First-principles data

r2SCAN+rVV10 run on YZnSbTe [P3m1, trigonal] finished: magnetic moment per atom = 0.00 μB per atom